DFT results

scalar-relativistic ωB97M-V gives a neutral Be atom interacting with a neutral V atom in vacuum (lowest electronic state found, classical scattering by the repulsive part of the potential, by centre-of-mass energy) (remark: not checked against measurements) a diffusion cross section at 100 eV of 1.72 Å², a diffusion cross section at 300 eV of 0.897 Å², a diffusion cross section at 1000 eV of 0.362 Å² and a diffusion cross section at 3000 eV of 0.138 Å². optB88-vdW//rev-vdW-DF2 predicts that the reaction Ti(N(CH3)2)N* → TiN* + N(CH3)2* on N/Ti-terminated TiN(100) (remark: this method puts whole depositions too far uphill) has a ΔE of reaction with adsorbates at infinite separation of 1.27 eV. HSE06 predicts that interstitial cadmium in diamond cubic silicon in Fd-3m, #227 (net spin 0 μB at charge +2 and 1 μB at charge +1) (remark: one charge is never the lowest (negative U); such values missed their lab check) has a full width at half maximum of the emission band at 0 K for electron capture at charge +2 of 0.04 eV and an emission FWHM at 0 K for hole capture in charge state +1 of 0.04 eV. HSE06 predicts that ZrGe2 in Cmcm (r2SCAN structure, axes c < a < b) has a G/A (ballistic) across (111) of 0.333 ×10¹⁵ S/m². r2SCAN predicts that an In atom (bonded to 6 O; to 5 O without the defect; 2.54 Å from the defect) at interstitial H (charge -1; as a hydroxyl; nearest metals In at 2.5 Å, Ga at 2.6 Å, In at 2.8 Å, In at 2.8 Å and Zn at 2.9 Å) in low-density amorphous InGaZnO4 (5.53 g/cm³) (remark: not checked against measurements; a learned potential made the glass; it may ionize in a larger cell; metals trap two of the electrons, and in HSE06 such forms are almost never as stable as charge +1; without the cell's charged background, about 0.2 eV higher per unit of positive charge; with the core hole its sign may differ) has an initial-state In 1s core-level shift (CLS) from the mean In binding energy in the defect-free film of 0.29 eV and an initial-state chemical shift of the In 1s XPS binding energy from the same atom's defect-free value of 0.25 eV. PBEsol on HSE06 geometries predicts that the model's 11 O atoms bonded to four Hf in the amorphous HfO2 in a stack of HfO2/nitrided-SiO2 gate stack on Si(001) (remark: atoms' shifts narrowly missed their lab check; one small model of the interface; includes this model's interface dipole) has a mean initial-state O 1s chemical shift referenced to the average binding energy in the interior of the amorphous SiO2 on the upper channel surface of 0.18 eV, a minimum initial-state O 1s core-level shift relative to the mean binding energy inside the amorphous SiO2 on the top surface of the channel of -0.14 eV and an O 1s initial-state CLS, maximum (ref. mean line inside a-SiO2 on top channel face) of 0.52 eV. r²SCAN+rVV10//rev-vdW-DF2 predicts that CF3CO_ads → CF3_ads + CO_ads on the Rh(111) slab (areal density of preadsorbed CO = 4.0 nm⁻²) (1.01 nm² cell) (remark: the same calculation in rev-vdW-DF2 missed its lab check on clean surfaces' barriers; the slab's lower magnetic state isn't used) has an activation barrier relative to the adsorbed reactant of 1.42 eV, a reverse barrier referenced to the products adsorbed separately of 2.18 eV and a transition-state destabilization relative to the clean surface, both energies referenced to the gas (positive = less stable) of 0.10 eV. r²SCAN-D4//ωB97X-D3(BJ) gives the gas-phase ion-pair formation e⁻ + SnF(dmamp) → Sn(dmamp)⁺ + F⁻ + e⁻ (dmamp: 1-dimethylamino-2-methyl-2-propoxo) (remark: not checked against measurements) a thermochemical reaction threshold ΔE(0 K) of 7.59 eV. r2SCAN predicts that a substitutional iron impurity at the aluminum site in w-aluminum nitride (charge +1, 4 unpaired electrons) has an off-center displacement of Fe of 0.03 Å. r²SCAN on HSE06 geometries predicts that Al on Hf's site in monoclinic HfO2 in P21/c (charge 0, spin 1/2, about C1 symmetry, nucleus: Hf with 7 O at 2.03 to 2.29 Å, 2.29 Å from the atom with the most spin) (remark: a lower, rearranged state exists; the isotropic part lacks core polarization) has an isotropic hyperfine coupling constant of ¹⁷⁷Hf of -14.9 MHz and a ¹⁷⁷Hf dipolar HFC A_dip (A∥ = A_iso + 2A_dip) of -0.76 MHz. transition-state theory on r²SCAN+rVV10 (no better than guessing on published processes) predicts that the initial uptake of tetrakis(dimethylamido)hafnium after the inhibitor aniline (100 Pa; a full layer wherever it stays) on bare W(110) versus amorphous Si2N2O with 1.7 NH2, 3.4 OH and 3.4 NH per nm² (precursor at 10 Pa) (remark: this method missed its lab check on sticking probabilities; first steps on ideal surfaces, not a film's selectivity; one patch of a glass that a learned potential made; the slab has a lower form; this approach missed its lab check on selectivity; uptake on W(110) is rough) has a log10 uptake rate on W(110) minus log10 uptake rate on Si2N2O at 150 °C of -3.8 and a log10 uptake rate on W(110) minus log10 uptake rate on Si2N2O at 250 °C of -4.1. r²SCAN+rVV10 predicts that cubic rocksalt (B1) Ga0.75Sc0.25N with 2.08% boron substitution on the cation sublattice (stress-free, one quasi-random Ga35Sc12BN48 cell) (remark: this method missed its lab check) has an energy difference from the wurtzite phase, E − E_wurtzite of 464.0 meV per formula unit. PBEsol (partly with r²SCAN force constants) + T-matrix and Boltzmann transport predicts that a substitutional aluminum impurity at the silicon site in 3C-silicon carbide (charge -1, no free-carrier scattering, 1e20 defects/cm³) (remark: the same calculation in r2SCAN missed its lab check on dopants that give free carriers) has a κL (300 K, defect mass perturbation only) of 482 W/(m K). PBE0-D3(BJ)//ωB97X-D3(BJ) gives the gas-phase dissociation GaMePh → GaPh + CH3 (remark: not checked against measurements) a 0 K bond dissociation energy of 1.44 eV. r²SCAN-D4/SMD//B3LYP-D4 predicts that the reaction of the F⁻ anion with Si(OH)3–OSi(OH)3 (model compound for SiO2) that cleaves the Si–O linkage in water (6 further explicit waters, etchant at 1 mol/L, associative path) (remark: this method missed its lab check) has a Gibbs free energy of the reactant complex relative to the separated reactants at 25 °C of -31.5 kJ/mol, a G(TS1) − G(separated reactants) for Si–F formation at 25 °C of 10.5 kJ/mol, a Gibbs free energy of the intermediate (adduct) relative to the separated reactants at 25 °C of 2.2 kJ/mol, a ΔG‡(TS2) with respect to the separated reactants for Si–O bond scission at 25 °C of 28.0 kJ/mol and a relative free energy of the product complex (PC) at 25 °C, with the sum of the isolated reactants set to zero of -5.7 kJ/mol. harmonic transition-state theory on rev-vdW-DF2 predicts that BHF* → BH* + F* on W(110) (remark: this method missed its lab check on barriers) has a log10 of the forward rate coefficient in s⁻¹ at 200 °C of 1.0, a log10 of the forward rate coefficient in s⁻¹ at 300 °C of 2.9, a log10 of the forward rate coefficient in s⁻¹ at 400 °C of 4.3 and a base-10 logarithm of the per-site reverse rate constant in s⁻¹ at 300 °C and unit coverages of 3.9. PBEsol predicts that LiCu2P2 in I4/mmm (r2SCAN structure) has a G/A (ballistic) across (001) of 0.435 ×10¹⁵ S/m², a G/A (ballistic) across (100) of 0.411 ×10¹⁵ S/m², a G/A (ballistic) across (110) of 0.449 ×10¹⁵ S/m², a G/A (ballistic) across (101) of 0.428 ×10¹⁵ S/m² and a G/A (ballistic) across (111) of 0.442 ×10¹⁵ S/m². LDA gives antipolar orthorhombic (Pbca) HfO2 co-doped with 12.5 cat.% La and 12.5 cat.% Nb (stress-free, one quasi-random Hf24La4Nb4O64 cell) (remark: not checked against measurements) a shortest pseudocubic lattice parameter of 5.020 Å, an intermediate pseudo-cubic cell parameter of 5.066 Å and a longest pseudocubic lattice constant of 5.216 Å. r2SCAN predicts that interstitial carbon impurity at the Σ17 asymmetric grain boundary (1 -5 5)/(-7 -1 1) in body-centred cubic molybdenum, misorientation angle 61.9° (site ranked 1 of 64 from the most stable by a learned potential, 0.71 solute atoms per nm²) has a minimum C-Mo distance of 2.09 Å, a QTAIM (Bader) atomic charge of the C solute of -1.55 e and a Voronoi cell volume of the C solute of 10.4 Å^3. a collision-limit estimate on r²SCAN-D4//PBE0-D3(BJ) with Lindemann falloff gives the gas-phase reaction Cu(hfac)(cod) → Cu(hfac) + cod (cod: 1,5-cyclooctadiene, hfac: hexafluoroacetylacetonate) (remark: not checked against measurements) an upper bound on the rate constant as log10(k/s⁻¹), 300 °C, 100 Pa N2 of -0.3. ωB97M-V//ωB97X-D3(BJ) gives the gas-phase dissociative electron attachment e⁻ + HfCl2(NEt2) → HfCl(NEt2) + Cl⁻ (remark: not checked against measurements; the spin-orbit correction may lower a closed shell slightly too much) a thermochemical reaction threshold ΔE(0 K) of 1.56 eV. r²SCAN+rVV10 gives single Au atom on bicrystalline freestanding monolayer h-BN, 21.8° tilt boundary, 5-7 ring structure with B-B bonds (where it lands from above, in a periodic sheet of 96 atoms) (remark: the cell has a second, opposite boundary) a HOMO level, with the atom-side vacuum level as zero of -5.02 eV and a LUMO level, with the atom-side vacuum level as zero of -3.69 eV. r²SCAN-D4//PBE0-D3(BJ) predicts that the gas-phase reaction PH2(nPr) → PH3 + propene (remark: not checked against measurements) has a single-step enthalpy barrier at 298 K of 265.3 kJ/mol. ωB97M-V//ωB97X-D3(BJ) gives Br atom elimination from MoBr2(CO)2 upon gas-phase electron capture to leave the MoBr(CO)2⁻ anion (remark: not checked against measurements) a thermochemical reaction threshold ΔE(0 K) of 1.00 eV.